Calculated properties

With r2SCAN, we obtain for Br substituting for O in GdCu2O4 [I41/a] (1 in 16) a D(E) averaged from about 0.4 eV below to about 0.4 eV above EF of 0.200 states/eV per atom, an electron spin polarization in an energy window around EF of 82.09 %, a net magnetic moment of the simulation cell (spin only) of 33 μB and a largest local magnetic moment (spin contribution) of 6.770 μB.
Calculations on Zr2PdPtGe2 [#26] with optB88-vdW yield a D(E) averaged from about 0.4 eV below to about 0.4 eV above EF of 0.312 states/eV per atom.
With HSE06, we obtain for YNi3Ga2 [P6/mmm] a D(E) averaged from about 0.4 eV below to about 0.4 eV above EF of 0.396 states/eV per atom.
With PBEsol, we obtain for CrPt2Ni [#119] a D(E) averaged from about 0.4 eV below to about 0.4 eV above EF of 1.197 states/eV per atom and a largest local magnetic moment (spin contribution) of 2.212 μB.
With PBEsol, we obtain for Pd2AgAuSb8 [#139] a D(E) averaged from about 0.4 eV below to about 0.4 eV above EF of 0.400 states/eV per atom, a highest zone-center phonon frequency of the computed cell of 148.1 cm⁻¹ and a PdAuSb4–PdAgSb4 mixing energy (P4/mmm endmembers as reference) of 0.552 meV per atom.
Calculations on a substitutional Ag impurity at the Hf site (8-fold site) in Hf5Ge3 [#193] (1 in 20) with PBEsol yield a D(E) averaged from about 0.4 eV below to about 0.4 eV above EF of 0.534 states/eV per atom.
Calculations on MgPd5Ga2 [#139] with PBEsol yield a D(E) averaged from about 0.4 eV below to about 0.4 eV above EF of 0.271 states/eV per atom.
With PBEsol, we obtain for YSb15 [R3m] a D(E) averaged from about 0.4 eV below to about 0.4 eV above EF of 0.219 states/eV per atom.
With HSE06+D3(BJ), we obtain for a substitutional vanadium impurity at the Ta site (site 2 of 2) in 4Hb-TaSe2 (25% V) a D(E) averaged from about 0.4 eV below to about 0.4 eV above EF of 0.303 states/eV per atom and a largest local magnetic moment (spin contribution) of 1.390 μB.
With PBEsol+SOC, we obtain for ScZn2Ga [#123] a D(E) averaged from about 0.4 eV below to about 0.4 eV above EF of 0.554 states/eV per atom.
Calculations on a substitutional Ni impurity at the Rh site in MnRhSi [#62] (25% Ni) with PBEsol yield a D(E) averaged from about 0.4 eV below to about 0.4 eV above EF of 0.594 states/eV per atom, an electron spin polarization in an energy window around EF of -29.54 %, a net magnetic moment of the simulation cell (spin only) of 12.52 μB and a largest local magnetic moment (spin contribution) of 3.176 μB.
With vdW-DF-C09, we obtain for Mg4YCu [#65] a D(E) averaged from about 0.4 eV below to about 0.4 eV above EF of 0.540 states/eV per atom.
Calculations on a neutral Mn vacancy in Li2ScMnSe4 [#10] (32-atom cell) with r2SCAN yield a D(E) averaged from about 0.4 eV below to about 0.4 eV above EF of 0.220 states/eV per atom, an electron spin polarization in an energy window around EF of 46.82 %, a net magnetic moment of the simulation cell (spin only) of 9.057 μB and a largest local magnetic moment (spin contribution) of 3.690 μB.
Calculations on a substitutional Sn impurity at the Nb site in cubic Laves phase NbCr2 (1 in 8) with HSE06 yield a D(E) averaged from about 0.4 eV below to about 0.4 eV above EF of 0.551 states/eV per atom.
Calculations on SrLaAg2Ge2 [#164] with r2SCAN yield a D(E) averaged from about 0.4 eV below to about 0.4 eV above EF of 0.625 states/eV per atom.
With rev-vdW-DF2, we obtain for HfTaS2Se2 [P3m1] a D(E) averaged from about 0.4 eV below to about 0.4 eV above EF of 0.346 states/eV per atom.